r2SCAN+U gives silver manganese vanadium selenide (AgMnVSe4) (space group Imma, no. 74) a theoretical density of 5.58 g cm⁻³ and a DOS at EF of 0.31 per eV per atom. r2SCAN+U gives FeSc3O6 (space group Pna21) a cell volume per atom of 12.0 Å³ per atom. r2SCAN+rVV10 gives Ge2Bi5 (space group R-3m, no. 166) a ΔEf of 0.17 eV per atom. r2SCAN+rVV10 predicts that GeS4 (space group P21/c) (no spin) has a ΔEf of -0.23 eV per atom. r2SCAN+rVV10 predicts that indium(I) sulfide (space group P63/mmc, no. 194) has a cell volume per atom of 24.7 Å³ per atom. HSE06 predicts that iron scandium oxide (Fe3ScO6) (space group C2/c, no. 15) has a theoretical energy band gap of 3.15 eV. PBEsol gives intermetallic Ni2Pd3 (space group R-3m, no. 166) a modulus of rigidity of 82 GPa and a Young's modulus E of 217 GPa. r2SCAN predicts that Mn2FeAs (space group Pmmm) has a modulus of rigidity of 59 GPa and a Young's modulus E of 147 GPa.